Computed values

reaction AlH2(Me-amd)* → AlH(Me-amd)* + H* on Ru(0001), Me-amd: N,N'-dimethylacetamidinate | optB88-vdW//rev-vdW-DF2 (remark: this method puts whole depositions too far uphill) | surface reaction energy ΔE, each adsorbate in its own cell: -0.09 eV
CH₃N(C)CH₂C* + O* → CH₃N(C)CHC* + OH* step on the (111) surface of Ni | r2SCAN+rVV10//rev-vdW-DF2 (remark: not checked against measurements) | surface reaction energy ΔE, each adsorbate in its own cell: -0.03 eV
reaction H2O* + O* → 2 OH* on Ru/Si-terminated CsCl-type RuSi(110) | RPBE//rev-vdW-DF2 (remark: not checked against measurements) | surface reaction energy ΔE, each adsorbate in its own cell: -0.48 eV
H-terminated Si(100)-(2×1), one H per surface dimer atom, reaction Si-H* + HfCp2Me2 → Si-Hf(C5H5)2Me* + CH4 (HfCp2Me2 = bis(cyclopentadienyl)dimethylhafnium), 1.18 nm² cell | optB88-vdW//r2SCAN+rVV10 (remark: not checked against measurements) | reaction energy to the adsorbed products, relative to the separated reactants: -1.38 eV | reaction energy between isolated reactants and isolated products: -1.13 eV | desorption energy of the gaseous by-product: 0.26 eV
OH-terminated amorphous SiO₂ (4.1 OH nm⁻²), reaction [C2H2N3]* + HfCp(NMe2)3 → NMe2* + [C2H2N3]Hf(C5H5)(NMe2)2 (HfCp(NMe2)3 = (cyclopentadienyl)tris(dimethylamido)hafnium) at a full inhibitor layer of 1,2,4-triazole (bound by triazole + OH* → C2H2N3* + H2O; 3.4 per nm²), 1.45 nm² cell | rev-vdW-DF2//r2SCAN+rVV10 (remark: not checked against measurements; one patch of a glass that a learned potential made; the separated products may be too high; the slab has a lower form) | reaction energy between isolated reactants and isolated products: -0.70 eV
the reaction MoO(OH)Cl2* → MoOCl2* + OH* on Mo(321) | r2SCAN+rVV10//rev-vdW-DF2 (remark: this method puts whole depositions too far uphill) | surface reaction energy ΔE, each adsorbate in its own cell: -0.46 eV
amorphous InGaZnO₄ with a surface OH concentration of 6.9 per nm², reaction O-H* + O-BCl2* → (O)2BCl* + HCl (later ligand exchange; following O-H* + BCl3 → O-BCl2* + HCl; the grafted B is bonded to one O and one OH of the surface), 1.16 nm² cell | ωB97M-V//r2SCAN+rVV10 (remark: not checked against measurements; one patch of a glass that a learned potential made; the initial surface has a lower form) | ΔE_rxn (separated products): 0.53 eV | energy change of reaction up to the adsorbed products: 0.11 eV
H transfer from H₂O* to hfac* to form Hhfac* and OH* on the Ir(211) surface, Hhfac: hexafluoroacetylacetone (enol), hfac: hexafluoroacetylacetonate | r2SCAN+rVV10//rev-vdW-DF2 (remark: not checked against measurements) | surface reaction energy ΔE, each adsorbate in its own cell: -0.43 eV
elementary step CH₃C(CH)CH₂* + * → CH₃C(CH)CH* + H* on W(110) | RPBE//rev-vdW-DF2 (remark: not checked against measurements) | surface reaction energy ΔE, each adsorbate in its own cell: -0.53 eV
Ti(NH₃)Br(a) → Ti(NH₃)(a) + Br(a) on TiN(100)-N/Ti | rev-vdW-DF2 (remark: this method puts whole depositions too far uphill) | surface reaction energy ΔE, each adsorbate in its own cell: 1.10 eV
the reaction Ni(Me-amd)2* + H* → Ni(Me-amd)* + HMe-amd* on Ni/Si-terminated NiSi(111), HMe-amd: N,N'-dimethylacetamidine, Me-amd: N,N'-dimethylacetamidinate | rev-vdW-DF2 (remark: this method puts whole depositions too far uphill) | surface reaction energy ΔE, each adsorbate in its own cell: -0.93 eV
amorphous HfO2 with 6.7 OH per nm², reaction O-H* + IMe → O* and (IMe·H)* (IMe = 1,3-dimethylimidazol-2-ylidene), 1.19 nm² cell | rev-vdW-DF2//r2SCAN+rVV10 (remark: not checked against measurements; one patch of a glass that a learned potential made) | reaction energy to the adsorbed products relative to the separated reactants (annealed surface): -1.41 eV
the reaction NH3* + I* → NH2* + HI* on Si-terminated MnP-type RhSi(011) (axes b < a < c) | RPBE//rev-vdW-DF2 (remark: not checked against measurements) | surface reaction energy ΔE, each adsorbate in its own cell: 1.11 eV
amorphous Si₃N₄ with 4.3 NH₂ and 4.3 NH per 100 Å² of surface, reaction N-H* + MoOF4 → N-MoOF3* + HF at a full inhibitor layer of acetic acid (bound by AcOH + NH2* → C2H3O2* + NH3; 4.3 per nm²), 1.16 nm² cell | r2SCAN+rVV10 (remark: not checked against measurements; its edge-sharing tetrahedra may be unusually reactive; one patch of a glass that a learned potential made; the slab has a lower form) | reaction energy to the adsorbed products, relative to the separated reactants: -0.72 eV | reaction energy between isolated reactants and isolated products: -0.07 eV
low-k organosilicate glass (SiCOH) with a 2:3 CH3:Si ratio (Si₂₇C₁₈O₄₅H₅₄ supercell), reaction Si-O + HBr → Si-Br + H-O of one molecule with one Si-O bond, lowest found in a search over such bonds | r2SCAN on r2SCAN+rVV10 geometries (remark: the same calculation in r2SCAN+rVV10 missed its lab check on reaction energies; the glass is a bond-switching model) | energy of the product minus that of the free molecule plus the empty glass: 0.10 eV
chlorinated (110) face of rutile-phase TiO₂ carrying 2.6 terminally bound and 2.6 bridge-bonded chlorine atoms per nm², etch step *TiCl2 + HCl(g) → *TiCl2-Cl + H (on 1 O) (HCl splitting its H-Cl bond), at a site where one Ti atom starts bonded to O at 1.83, O at 1.84, O at 1.96, O at 2.01, Cl at 2.47, Cl at 2.50 Å, 1.15 nm² cell | HSE06-D3(BJ)//r2SCAN+rVV10 (remark: not checked against measurements; includes the strain of a crowded layer; other bonds change too; sensitive to the slab's thickness; the product isn't quite the equation's) | ΔE_rxn (separated reactants → product): -0.34 eV